{"compound": "KSc3Cr2O8(OH)6", "space_group": "R-3m", "method": "r²SCAN+SOC", "spin splitting of the valence band [meV]": 0.00, "spin-splitting parameter α of the valence band [eV Å]": 0.00, "spin splitting of the conduction band [meV]": 0.00, "spin-splitting parameter α of the conduction band [eV Å]": 0.00}
{"compound": "strontium molybdenum nitride (Sr3Mo2N6)", "space_group": "Imm2", "method": "r²SCAN+SOC", "spin splitting of the valence band [meV]": 1, "spin splitting of the conduction band [meV]": 6, "spin-splitting parameter α of the conduction band [eV Å]": 0.05}
{"compound": "PdPTe", "space_group": "Pbcn", "method": "r²SCAN+SOC", "spin splitting of the valence band [meV]": 0.00, "spin-splitting parameter α of the valence band [eV Å]": 0.00, "spin splitting of the conduction band [meV]": 0.00, "spin-splitting parameter α of the conduction band [eV Å]": 0.00}
{"compound": "IrP3O9", "space_group": "P-1", "method": "r²SCAN+SOC", "spin splitting of the valence band [meV]": 0.00, "spin-splitting parameter α of the valence band [eV Å]": 0.00, "spin splitting of the conduction band [meV]": 0.00, "spin-splitting parameter α of the conduction band [eV Å]": 0.00}
{"compound": "calcium platinum oxide (Ca2PtO4)", "space_group": "Cmmm", "method": "r²SCAN+SOC", "spin splitting of the valence band [meV]": 0.00, "spin-splitting parameter α of the valence band [eV Å]": 0.00, "spin splitting of the conduction band [meV]": 0.00, "spin-splitting parameter α of the conduction band [eV Å]": 0.00}
{"compound": "C10H9BrN4S", "space_group": "P-1", "method": "r²SCAN+SOC", "spin splitting of the valence band [meV]": 0.00, "spin-splitting parameter α of the valence band [eV Å]": 0.00, "spin splitting of the conduction band [meV]": 0.00, "spin-splitting parameter α of the conduction band [eV Å]": 0.00}
{"compound": "yttrium scandium oxide (YScO3)", "space_group": "Imma", "method": "r²SCAN+SOC", "spin splitting of the valence band [meV]": 0.00, "spin-splitting parameter α of the valence band [eV Å]": 0.00, "spin splitting of the conduction band [meV]": 0.00, "spin-splitting parameter α of the conduction band [eV Å]": 0.00}
{"compound": "copper rhodium sulfide (CuRhS2)", "space_group": "R3m", "method": "r²SCAN+SOC", "spin splitting of the valence band [meV]": 13, "spin splitting of the conduction band [meV]": 87}
{"compound": "lithium strontium antimonide (Li4SrSb2)", "space_group": "R-3m", "method": "r²SCAN+SOC", "spin splitting of the valence band [meV]": 0.00, "spin-splitting parameter α of the valence band [eV Å]": 0.00, "spin splitting of the conduction band [meV]": 0.00, "spin-splitting parameter α of the conduction band [eV Å]": 0.00}
{"compound": "rubidium gold chloride (Rb2AuCl)", "space_group": "Cmcm", "method": "r²SCAN+SOC", "spin splitting of the valence band [meV]": 0.00, "spin-splitting parameter α of the valence band [eV Å]": 0.00, "spin splitting of the conduction band [meV]": 0.00, "spin-splitting parameter α of the conduction band [eV Å]": 0.00}
{"compound": "strontium aluminum nitride (Sr3Al3N5)", "space_group": "P-1", "method": "r²SCAN+SOC", "spin splitting of the valence band [meV]": 0.00, "spin-splitting parameter α of the valence band [eV Å]": 0.00, "spin splitting of the conduction band [meV]": 0.00, "spin-splitting parameter α of the conduction band [eV Å]": 0.00}
{"compound": "BaZr(AsO4)2", "space_group": "P-3", "method": "r²SCAN+SOC", "spin splitting of the valence band [meV]": 0.00, "spin-splitting parameter α of the valence band [eV Å]": 0.00, "spin splitting of the conduction band [meV]": 0.00, "spin-splitting parameter α of the conduction band [eV Å]": 0.00}
{"compound": "Li6SeO6", "space_group": "R-3", "method": "r²SCAN+SOC", "spin splitting of the valence band [meV]": 0.00, "spin-splitting parameter α of the valence band [eV Å]": 0.00, "spin splitting of the conduction band [meV]": 0.00, "spin-splitting parameter α of the conduction band [eV Å]": 0.00}
{"compound": "barium yttrium scandium sulfide (Ba2YScS5)", "space_group": "Cmc21", "method": "r²SCAN+SOC", "spin splitting of the valence band [meV]": 0.00, "spin-splitting parameter α of the valence band [eV Å]": 0.05, "spin splitting of the conduction band [meV]": 0.00}
{"compound": "Na4PbSi2Te6", "space_group": "C2", "method": "r²SCAN+SOC", "spin splitting of the valence band [meV]": 120, "spin splitting of the conduction band [meV]": 200}
{"compound": "calcium magnesium antimonide (Ca2MgSb2)", "space_group": "P21/c", "method": "r²SCAN+SOC", "spin splitting of the valence band [meV]": 0.00, "spin-splitting parameter α of the valence band [eV Å]": 0.00, "spin splitting of the conduction band [meV]": 0.00, "spin-splitting parameter α of the conduction band [eV Å]": 0.00}
{"compound": "C2H8NO5P", "space_group": "P21/c", "method": "r²SCAN+SOC", "spin splitting of the valence band [meV]": 0.00, "spin-splitting parameter α of the valence band [eV Å]": 0.00, "spin splitting of the conduction band [meV]": 0.00, "spin-splitting parameter α of the conduction band [eV Å]": 0.00}
{"compound": "C26H20N2O8", "space_group": "P-1", "method": "r²SCAN+SOC", "spin splitting of the valence band [meV]": 0.00, "spin-splitting parameter α of the valence band [eV Å]": 0.00, "spin splitting of the conduction band [meV]": 0.00, "spin-splitting parameter α of the conduction band [eV Å]": 0.00}
{"compound": "cesium bismuth bromide (Cs3Bi2Br9)", "space_group": "P-3m1", "method": "r²SCAN+SOC", "spin splitting of the valence band [meV]": 0.00, "spin-splitting parameter α of the valence band [eV Å]": 0.00, "spin splitting of the conduction band [meV]": 0.00, "spin-splitting parameter α of the conduction band [eV Å]": 0.00}
{"compound": "Sc2(SO3)3", "space_group": "P63/m", "method": "r²SCAN+SOC", "spin splitting of the valence band [meV]": 0.00, "spin-splitting parameter α of the valence band [eV Å]": 0.00, "spin splitting of the conduction band [meV]": 0.00, "spin-splitting parameter α of the conduction band [eV Å]": 0.00}
{"compound": "cesium rubidium yttrium chloride (Cs2RbYCl6)", "space_group": "Pmmn", "method": "r²SCAN+SOC", "spin splitting of the valence band [meV]": 0.00, "spin-splitting parameter α of the valence band [eV Å]": 0.00, "spin splitting of the conduction band [meV]": 0.00, "spin-splitting parameter α of the conduction band [eV Å]": 0.00}
{"compound": "TaP2NCl12", "space_group": "C2/c", "method": "r²SCAN+SOC", "spin splitting of the valence band [meV]": 0.00, "spin-splitting parameter α of the valence band [eV Å]": 0.00, "spin splitting of the conduction band [meV]": 0.00, "spin-splitting parameter α of the conduction band [eV Å]": 0.00}
{"compound": "C8H12ClN3O3S", "space_group": "P21", "method": "r²SCAN+SOC", "spin splitting of the valence band [meV]": 0.00, "spin splitting of the conduction band [meV]": 0.00}
{"compound": "rubidium gallium oxide (Rb2Ga4O7)", "space_group": "P-31m", "method": "r²SCAN+SOC", "spin splitting of the valence band [meV]": 0.00, "spin-splitting parameter α of the valence band [eV Å]": 0.00, "spin splitting of the conduction band [meV]": 0.00, "spin-splitting parameter α of the conduction band [eV Å]": 0.00}
{"compound": "rubidium magnesium mercury fluoride (Rb2MgHgF6)", "space_group": "Fm-3m", "method": "r²SCAN+SOC", "spin splitting of the valence band [meV]": 0.00, "spin-splitting parameter α of the valence band [eV Å]": 0.00, "spin splitting of the conduction band [meV]": 0.00, "spin-splitting parameter α of the conduction band [eV Å]": 0.00}
{"compound": "hafnium zirconium oxide (HfZr3O8)", "space_group": "I-42m", "method": "r²SCAN+SOC", "spin splitting of the valence band [meV]": 8, "spin splitting of the conduction band [meV]": 0.00}
{"compound": "Zn3PBr2Cl", "space_group": "Pm", "method": "r²SCAN+SOC", "spin splitting of the valence band [meV]": 0.00, "spin splitting of the conduction band [meV]": 0.00, "spin-splitting parameter α of the conduction band [eV Å]": 0.08}
{"compound": "cesium barium vanadium sulfide (CsBaVS4)", "space_group": "P21/m", "method": "r²SCAN+SOC", "spin splitting of the valence band [meV]": 0.00, "spin-splitting parameter α of the valence band [eV Å]": 0.00, "spin splitting of the conduction band [meV]": 0.00, "spin-splitting parameter α of the conduction band [eV Å]": 0.00}
{"compound": "Ag5AlF8", "space_group": "I-4", "method": "r²SCAN+SOC", "spin splitting of the valence band [meV]": 0.00, "spin splitting of the conduction band [meV]": 0.00}
{"compound": "Ba2IF3", "space_group": "P-3m1", "method": "r²SCAN+SOC", "spin splitting of the valence band [meV]": 0.00, "spin-splitting parameter α of the valence band [eV Å]": 0.00, "spin splitting of the conduction band [meV]": 0.00, "spin-splitting parameter α of the conduction band [eV Å]": 0.00}
{"compound": "Na6CaI8", "space_group": "Fm-3m", "method": "r²SCAN+SOC", "spin splitting of the valence band [meV]": 0.00, "spin-splitting parameter α of the valence band [eV Å]": 0.00, "spin splitting of the conduction band [meV]": 0.00, "spin-splitting parameter α of the conduction band [eV Å]": 0.00}
{"compound": "C13H18N2O7", "space_group": "P1", "method": "r²SCAN+SOC", "spin splitting of the valence band [meV]": 0.00, "spin splitting of the conduction band [meV]": 0.00}